{"formula": "ordered YGa0.5Al0.5N2", "sg": "C2/m, no. 12", "case": "+0.5% [010] uniaxial strain", "xc": "PBEsol", "harmonic mean of the directional hole effective masses [m0]": 0.520, "strain energy per atom [meV atom⁻¹]": 0.131, "σ (uniaxial, tension positive) [GPa]": 0.770}
{"formula": "NaGaW2O8", "sg": "P-3m1", "xc": "PBEsol", "remark": "doubtful", "harmonic mean of the directional hole effective masses [m0]": 2.697}
{"formula": "HfZrGeO6", "sg": "P3m1, no. 156", "xc": "PBEsol", "harmonic mean of the directional hole effective masses [m0]": 0.977}
{"formula": "AgZnGaS3", "sg": "Cm, no. 8", "case": "(001)-plane biaxial strain: +2%", "xc": "LDA", "remark": "doubtful", "harmonic mean of the directional hole effective masses [m0]": 1.226}
{"formula": "AsOF", "sg": "Cc, no. 9", "case": "(100)-plane biaxial strain: +1%", "xc": "r²SCAN+D3(BJ)", "harmonic mean of the directional hole effective masses [m0]": 1.777, "strain energy per atom [meV atom⁻¹]": 0.478, "average of the two in-plane principal stresses (tension taken as positive) [GPa]": 0.461}
{"formula": "BiInO3 (bismuth indate)", "sg": "P2/m, no. 10", "xc": "PBEsol", "remark": "doubtful", "harmonic mean of the directional hole effective masses [m0]": 1.153}
{"formula": "Sn3Bi6Te11Se", "sg": "Cm", "xc": "LAK", "harmonic mean of the directional hole effective masses [m0]": 0.192}
{"formula": "KGeBiI6", "sg": "P312, no. 149", "xc": "r2SCAN", "remark": "doubtful", "harmonic mean of the directional hole effective masses [m0]": 4.681}
{"formula": "ordered Mg0.125Zn0.875O", "sg": "Cm, no. 8", "xc": "r2SCAN", "harmonic mean of the directional hole effective masses [m0]": 0.681}
{"formula": "C4H5N3O5", "sg": "P-1, no. 2", "case": "(001)-plane biaxial strain: -3.6%", "xc": "r²SCAN+D4", "remark": "doubtful", "harmonic mean of the directional hole effective masses [m0]": 5.109}
{"formula": "fcc argon", "sg": "Fm-3m, no. 225", "case": "at p = 8 GPa", "xc": "r²SCAN+D3(BJ)", "remark": "doubtful", "harmonic mean of the directional hole effective masses [m0]": 1.339}
{"formula": "C8H22N2O20", "sg": "P-1, no. 2", "case": "at p = 3 GPa", "xc": "rVV10", "remark": "doubtful", "harmonic mean of the directional hole effective masses [m0]": 2.654}